Computed values

With DFT (r2SCAN), we obtain for triclinic Hf6U3P10 [P1] a largest site-resolved magnetic moment of 2.01 μB, a net magnetization of 0.00 T, a magnitude of the spin polarization at the Fermi level of 0.00 % and a magnetic energy difference ΔE = E_other − EFM (lowest-energy other order) of -7.7 meV per magnetic atom.
With DFT (r2SCAN), we obtain for tetragonal Re4W2NbTa2 [I4/mmm] a mass density of 18.08 g cm⁻³, a signed distance to the hull of all other phases (positive above) of 45 meV per atom, a crystal binding energy relative to isolated atoms of 7.87 eV/atom and a Fermi-level density of states of 0.56 per eV per atom.
Calculations on LuScO3 [Ibca] with DFT (r2SCAN) yield a mass density of 6.91 g cm⁻³, a signed distance to the hull of all other phases (positive above) of 16 meV per atom and a crystal binding energy relative to isolated atoms of 7.22 eV/atom.
With r2SCAN+U, we obtain for orthorhombic VPbO4 [Pnnm] a mass density of 5.60 g cm⁻³ and a signed distance to the hull of all other phases (positive above) of 55 meV per atom.
With r2SCAN+rVV10, we obtain for tetragonal Na2TeO2F4 [P4_2/mnm] an atomic volume of 14 A^3/atom.
With DFT (r2SCAN), we obtain for monoclinic ordered Mg0.5Cd0.5BeS2 [Pc] a compression modulus of 76 GPa.
With DFT (r2SCAN), we obtain for the (11-21) surface of Hf5Te3 [P63/mcm] a workfunction of 3.9 eV.
Calculations on Ruddlesden-Popper Fe2Sr3O6 [I4/mmm] with r2SCAN+U yield a largest site-resolved magnetic moment of 3.73 μB, a net magnetization of 0.00 T and a magnetic energy difference ΔE = E_other − EFM (lowest-energy other order) of -203 meV per magnetic atom.